compound; symmetry; theory; volume [Å³/atom]
triclinic ErH₂(BH₄); P-1; r²SCAN+rVV10; 8.4